{"compound": "AlB2-type TiB2", "space_group": "P6/mmm", "system": "-0.75% uniaxial strain along [11-20]", "method": "r²SCAN", "lattice constant c [Å]": 3.227, "density [g/cm³]": 4.544, "mean distance to the nearest neighbour [Å]": 1.949, "shortest distance from Ti to its first shell of neighbours [Å]": 2.370, "longest distance from Ti to its first shell of neighbours [Å]": 2.379, "mean transverse strain [%]": 0.102, "expt.": "unstrained TiB2 (AlB2 type, P6/mmm): a = 3.025, c = 3.233 Å; unstrained TiB2 (P6/mmm): density = 4.51 g/cm³ (ceramic, hot pressed)"}